With DFT-HSE06, we obtain for a (100) film of YAu (about 11 Å thick, with Pd for the outermost Au) a calculated band gap of 0.00 eV.
Calculations on ThAsS(101) surface (P4/nmm, no. 129) (slab thickness = 14.3 Å) with DFT-HSE06 yield a density of states within about 0.2 eV of the Fermi level of 0.265 states/eV per atom.
Calculations on Ca2Pd9Bi (P4/mmm) with DFT-PBEsol yield a density of states within about 0.4 eV of the Fermi level of 0.688 states/eV per atom.
Calculations on a (100) slab of indium gallium aluminum oxide InGa2AlO6 (C2/c, no. 15) (slab thickness = 9.3 Å) with DFT-PBEsol yield an electron affinity of 4.82 eV.
Calculations on a (11-20) slab of cadmium mercury zinc selenide CdHg2Zn2Se5 (R3m, no. 160) (slab thickness = 6.3 Å) with HISS (remark: doubtful: it includes the strain energy of another functional's geometry) yield a surface energy of 0.30 J/m².
Calculations on a (001) slab of Ca-Au-Ga compound CaAuGa (C2/m, no. 12) (slab thickness = 10.7 Å) with HSEsol yield a density of states within about 0.2 eV of the Fermi level of 0.320 states/eV per atom.
With DFT-PBEsol, we obtain for MgHfTiAg (Cmm2) a lattice constant a of 4.315 Å, a lattice constant b of 4.331 Å, a lattice constant c of 8.069 Å, a density of 7.895 g/cm³, a mean distance to the nearest neighbour of 2.866 Å and a mean distance from Mg to its 12 nearest neighbours of 2.998 Å.
Calculations on the V-Rh-Pt compound V3Rh2Pt3 (Pm, no. 6) with DFT-r2SCAN yield a density of 14.03 g/cm³, a mean distance to the nearest neighbour of 2.649 Å, a lattice constant a of 5.404 Å, a lattice constant b of 4.359 Å, a lattice constant c of 5.458 Å and a β of the conventional cell of 119.7 °.